Simulation summary

tetragonal MnRu₃Al₂ intermetallic (P4/mmm, tetragonal) by MACE-MPA-0 (machine-learned potential) (remark: not the ground state) → volume per atom 13.5 A^3/atom
rhombohedral NiGeO₃ (R-3, rhombohedral) by SevenNet-0 (machine-learned potential) → lowest optical phonon frequency at Γ (imaginary shown as negative) 146.6 cm⁻¹
Zr3Ta4C7 (R3m) by DFT-r2SCAN → calculated energy gap 0.00 eV
AuCl3 (P21/c), +1% biaxial strain in the (001) plane, other dimensions held by DFT (LDA) → calculated E_g^dir 1.222 eV
cubic SiBr₄ (I-43m, cubic), external pressure of 1 GPa by revM06 → calculated E_g^dir 7.143 eV
orthorhombic zirconium aluminum nitride ZrAl₂N (Cmmm, orthorhombic) by HSE03 (remark: doubtful) → avg. Fermi velocity v_F 6.363 10⁵ m/s
Ge3STe2 (Cm) by N12 → average electron effective mass 0.20 mₑ
tetragonal calcium copper phosphide CaCu₄P₂ (P4₂/mnm, tetragonal) by rev-vdW-DF2 (remark: doubtful: it includes the strain energy of another functional's geometry) → ΔE_f -0.48 eV/atom
trigonal BaAlAsPO₈ (P3m1, trigonal) by MVS → electronic density of states near the Fermi level (within about 0.4 eV) 0.525 states/eV per atom
orthorhombic ordered In₀.₅Al₀.₅Sb₀.₅As₀.₅ (Pmm2, orthorhombic) by DFT-HSE06 → calculated energy gap 1.00 eV
tetragonal Au₇Li intermetallic (I4/mmm, tetragonal), at the lattice parameters of Au₇Cu by DFT-PBEsol (remark: doubtful) → electronic density of states near the Fermi level (within about 0.2 eV) 0.260 states/eV per atom
Ti₂AlN MAX phase, +1.5% (11-20) biaxial strain, out-of-plane dimension fixed by DFT-r2SCAN → mean nearest-neighbor separation 2.283 Å, min. Al–1NN distance 2.864 Å, maximum first-shell Al–neighbour separation r_max 3.015 Å